formula; case; functional; remark; smallest-magnitude principal value of the ⁶⁹Ga hyperfine tensor [MHz]; intermediate-magnitude principal value of the ⁶⁹Ga hyperfine tensor [MHz]; largest-magnitude principal value of the ⁶⁹Ga hyperfine tensor [MHz]
monoclinic Ga2O3; N_O–Ca_Ga pair, charge +3, spin 1/2, on the O site with 3 Ga at a mean 1.91 Å and the Ga site with 6 O at a mean 2.00 Å, about C1 symmetry, nucleus: Ga with 4 O at 1.77 to 2.02 Å, 2.6 Å from the atom with the most spin; HSE06; the isotropic part lacks core polarization; 53.6; 56.4; 72.0